Simulation summary

wet-etch step in which aqueous OH⁻ cleaves the Si-Si dimer bond of SiH-Si on the H-capped nine-atom Si(100) cage representing silicon, 3 further explicit waters, etchant at 1 mol/L, associative path / LC-ωPBE-D3(BJ)/SMD//B3LYP-D4 (remark: this method missed its lab check) / Gibbs free energy barrier at 25 °C (largest rise from the reactants or any preceding minimum) 62.4 kJ mol⁻¹ / log10(k_Eyring/s⁻¹) per bond at 25 °C with 1 mol/L etchant 1.9
Si–Si bond rupture in aqueous medium with HF as the etching species (silicon represented by the cluster Si(SiH3)F2–SiH3), 1 further explicit water, etchant at 1 mol/L, direct path with no adduct / r2SCAN-D4/SMD//B3LYP-D4 (remark: this method missed its lab check) / Gibbs free energy barrier at 25 °C (largest rise from the reactants or any preceding minimum) 106.3 kJ mol⁻¹ / log10(k_Eyring/s⁻¹) per bond at 25 °C with 1 mol/L etchant -5.8
the aqueous cleavage of the Si-O bond of Si(OH)3-OSiH3 (a cluster model of SiO2) by F⁻, 2 further explicit waters, etchant at 1 mol/L, associative path / ωB97M-V/C-PCM//B3LYP-D4 (remark: this method missed its lab check) / Gibbs free energy barrier at 25 °C (largest rise from the reactants or any preceding minimum) 49.3 kJ mol⁻¹ / log10(k_Eyring/s⁻¹) per bond at 25 °C with 1 mol/L etchant 4.2
aqueous cleavage of the As-O bond of As(OH)2-OAs(OH)2 (a cluster model of the native oxide of a III-V compound of As) by OH⁻, 3 further explicit waters, etchant at 1 mol/L, associative path / ωB97M-V/SMD//B3LYP-D4 (remark: this method missed its lab check) / Gibbs free energy barrier at 25 °C (largest rise from the reactants or any preceding minimum) 52.7 kJ mol⁻¹ / log10(k_Eyring/s⁻¹) per bond at 25 °C with 1 mol/L etchant 3.6 / base-10 logarithm of the second-order rate constant per bond in L/(mol·s) from the Eyring equation at 25 °C and infinite dilution 5.1
Si–N bond cleavage in Si(NH2)3-N(SiH3)2 (a silicon nitride cluster model) by HF2⁻ with NH4⁺ in aqueous solution, 3 further explicit waters, etchant at 1 mol/L, its parts already together, an alternative to the lowest path found, associative path / PBE0-D3(BJ)/SMD//B3LYP-D4 (remark: this method missed its lab check; ωB97M-V's Si-N barriers are far below those from measured etch rates) / Gibbs free energy barrier at 25 °C (largest rise from the reactants or any preceding minimum) 106.3 kJ mol⁻¹
oxidation of Si(GeH3)(SiH3)(OH)-SiH3 (a cluster analogue of SiGe) at its Si-Si linkage by H2O2 in aqueous media, 3 further explicit waters, etchant at 1 mol/L, multistep oxidation / r2SCAN-D4/SMD//B3LYP-D4 (remark: this method missed its lab check) / Gibbs free energy barrier at 25 °C (largest rise from the reactants or any preceding minimum) 61.6 kJ mol⁻¹ / log10(k_Eyring/s⁻¹) per bond at 25 °C with 1 mol/L etchant 2.0
NH3-assisted hydrolysis of the Si–N bond in the silicon nitride cluster model Si(NH2)2F-NHSiH3 in aqueous solution, 3 further explicit waters, etchant at 1 mol/L, associative path / ωB97M-V/C-PCM//B3LYP-D4 (remark: this method missed its lab check; probably overstates the barrier, as another protonated group would leave first; another path, with a much lower barrier, may be taken instead; ωB97M-V's Si-N barriers are far below those from measured etch rates) / Gibbs free energy barrier at 25 °C (largest rise from the reactants or any preceding minimum) 60.5 kJ mol⁻¹ / log10(k_Eyring/s⁻¹) per bond at 25 °C with 1 mol/L etchant 2.2
combined attack by HF(aq) and H3O⁺(aq) on the SiON model cluster Si(NHSiH3)(OSiH3)(OH)-NHSiH3 with rupture of the Si–N bond, 3 further explicit waters, etchant at 1 mol/L, its parts already together, associative path / ωB97M-V/SMD//B3LYP-D4 (remark: this method missed its lab check; ωB97M-V's Si-N barriers are far below those from measured etch rates) / Gibbs free energy barrier at 25 °C (largest rise from the reactants or any preceding minimum) 26.6 kJ mol⁻¹ / log₁₀(k_TST/s⁻¹) per bond (25 °C, [preassociated etchant] = 1 M) 8.1
cleavage of the Mo–O bond by H2O2 (O–O bond retained) in water for the MoO2(OH)-OMoO2OH cluster model of MoO3, 3 further explicit waters, etchant at 1 mol/L, a path on which the metal first binds the new group / ωB97M-V/SMD//B3LYP-D4 (remark: this method missed its lab check; the metal has fewer neighbors than in many solids, so may react far more easily than its film; the metal may hold too few waters; ωB97M-V's barriers on metals are below measured ones; forms with a further bridge, which can be much lower, were left out) / Gibbs free energy barrier at 25 °C (largest rise from the reactants or any preceding minimum) 54.2 kJ mol⁻¹ / log10(k_Eyring/s⁻¹) per bond at 25 °C with 1 mol/L etchant 3.3
the aqueous cleavage of the Y-O bond of YCl2(H2O)-OY(OH)2(H2O) (a cluster model of Y2O3) by HF with H3O⁺, 3 further explicit waters, etchant at 1 mol/L, its parts already together, a path on which the metal first binds the new group / ωB97M-V/SMD//B3LYP-D4 (remark: this method missed its lab check; the metal has fewer neighbors than in many solids, so may react far more easily than its film; the metal may hold too few waters; ωB97M-V's barriers on metals are below measured ones; forms with a further bridge, which can be much lower, were left out) / Gibbs free energy barrier at 25 °C (largest rise from the reactants or any preceding minimum) 61.0 kJ mol⁻¹ / log₁₀(k_TST/s⁻¹) per bond (25 °C, [preassociated etchant] = 1 M) 2.1
H3PO4-assisted hydrolysis of the Si–N bond in the silicon nitride cluster model Si(NH2)2(OH)-N(SiH3)2 in aqueous solution, 3 further explicit waters, etchant at 1 mol/L, an alternative to the lowest path found, associative path / PBE0-D3(BJ)/SMD//B3LYP-D4 (remark: this method missed its lab check; ωB97M-V's Si-N barriers are far below those from measured etch rates) / Gibbs free energy barrier at 25 °C (largest rise from the reactants or any preceding minimum) 73.4 kJ mol⁻¹
the aqueous cleavage of the Si-N bond of Si(OH)2-NH in the ring Si(OH)2NH(SiH2NH)3 (a cluster model of silicon nitride) by acid hydrolysis with H3O⁺, 3 further explicit waters, etchant at 1 mol/L, an alternative to the lowest path found, associative path / ωB97M-V/C-PCM//B3LYP-D4 (remark: this method missed its lab check; ωB97M-V's Si-N barriers are far below those from measured etch rates) / Gibbs free energy barrier at 25 °C (largest rise from the reactants or any preceding minimum) 44.0 kJ mol⁻¹
splitting of the Ge-Ge bond by HF under aqueous conditions in the Ge(GeH3)(OH)2-GeH3 cluster representing germanium, 3 further explicit waters, etchant at 1 mol/L, associative path / ωB97M-V/C-PCM//B3LYP-D4 (remark: this method missed its lab check; ωB97M-V's barriers for Ge and SiGe are far above those from measured etch rates) / Gibbs free energy barrier at 25 °C (largest rise from the reactants or any preceding minimum) 132.9 kJ mol⁻¹ / log10(k_Eyring/s⁻¹) per bond at 25 °C with 1 mol/L etchant -10.5
H3O⁺-promoted hydrolysis of the Ge-F bond of [GeF4-F]⁻ in water, 3 further explicit waters, etchant at 1 mol/L, associative path / PBE0-D3(BJ)/SMD//B3LYP-D4 (remark: this method missed its lab check) / Gibbs free energy barrier at 25 °C (largest rise from the reactants or any preceding minimum) 57.0 kJ mol⁻¹ / log10(k_Eyring/s⁻¹) per bond at 25 °C with 1 mol/L etchant 2.8
acidic hydrolysis of SiH2(SiH3)–Cl (a cluster model for Si after halogen-based etching) at its Si–Cl bond by H3O⁺ in water, 3 further explicit waters, etchant at 1 mol/L, associative path / ωB97M-V/SMD//B3LYP-D4 (remark: this method missed its lab check; probably too high, as the hydronium must stay beside the bond) / Gibbs free energy barrier at 25 °C (largest rise from the reactants or any preceding minimum) 66.4 kJ mol⁻¹ / log10(k_Eyring/s⁻¹) per bond at 25 °C with 1 mol/L etchant 1.2 / base-10 logarithm of the second-order rate constant per bond in L/(mol·s) from the Eyring equation at 25 °C and infinite dilution 1.2
aqueous-phase Si–O bond scission in the SiO2 cluster model SiF3-OSi(OH)3 by HO2⁻ without O–O cleavage in the anion, 3 further explicit waters, etchant at 1 mol/L, associative path / ωB97M-V/SMD//B3LYP-D4 (remark: this method missed its lab check) / Gibbs free energy barrier at 25 °C (largest rise from the reactants or any preceding minimum, including off-path minima) 58.3 kJ mol⁻¹ / log10(k_Eyring/s⁻¹) per bond at 25 °C with 1 mol/L etchant 2.6